bare amorphous Al2O3 surface, reaction Al* + Ga(CH3)3(g) → [1 Ga in Al's place]* + Al(CH3)3(g) at a top Al atom (originally bonded to 3 O), surface unit cell of 1.11 nm² by rev-vdW-DF2//r²SCAN+rVV10 (remark: not checked against measurements; one patch of a glass that a learned potential made) => reaction energy of the conversion 2.09 eV
clean β-Ga2O3(010) surface, reaction Ga* + SiBr4(g) → [1 Si in Ga's place, with 1 Br adsorbed]* + GaBr3(g) at a top Ga atom (originally bonded to 3 O), surface unit cell of 1.37 nm² by rev-vdW-DF2//r²SCAN+rVV10 (remark: not checked against measurements; the surface is metastable, as it has a lower form) => reaction energy of the conversion -3.76 eV
clean rutile TiO2(110) surface, reaction Ti* + SiCl4(g) → [1 Si in Ti's place]* + TiCl4(g) at a top Ti atom (originally bonded to 5 O), surface unit cell of 1.15 nm² by ωB97M-V//r²SCAN+rVV10 (remark: not checked against measurements; sensitive to the slab's thickness) => reaction energy of the conversion -0.02 eV
clean (-111)-oriented slab of monoclinic HfO2, reaction Hf* + NbCl5(g) → [1 Nb in Hf's place, with 1 Cl adsorbed]* + HfCl4(g) at a top Hf atom (originally bonded to 6 O), surface unit cell of 1.31 nm² by rev-vdW-DF2//r²SCAN+rVV10 (remark: not checked against measurements) => reaction energy of the conversion -0.95 eV
clean rutile SnO2(110) surface, reaction Sn* + TiF4(g) → [1 Ti in Sn's place]* + SnF4(g) at a top Sn atom (originally bonded to 5 O), surface unit cell of 1.29 nm² by RPBE//r²SCAN+rVV10 (remark: not checked against measurements; sensitive to the slab's thickness) => reaction energy of the conversion 1.46 eV
clean (10-10)-oriented slab of wurtzite ZnO, reaction Zn* + TaF5(g) → [1 Ta in Zn's place, with 3 F adsorbed]* + ZnF2(g) at a top Zn atom (originally bonded to 3 O), surface unit cell of 1.34 nm² by rev-vdW-DF2//r²SCAN+rVV10 (remark: not checked against measurements) => reaction energy of the conversion -0.27 eV
clean (-111)-oriented slab of monoclinic ZrO2, reaction Zr* + SiBr4(g) → [1 Si in Zr's place]* + ZrBr4(g) at a top Zr atom (originally bonded to 6 O), surface unit cell of 1.33 nm² by RPBE//r²SCAN+rVV10 (remark: not checked against measurements) => reaction energy of the conversion 0.21 eV
(111)-oriented bixbyite In2O3 with a clean surface, reaction In* + WF6(g) → [1 W in In's place, with 3 F adsorbed]* + InF3(g) at a top In atom (originally bonded to 5 O), surface unit cell of 1.78 nm² by ωB97M-V//r²SCAN+rVV10 (remark: not checked against measurements) => reaction energy of the conversion -0.72 eV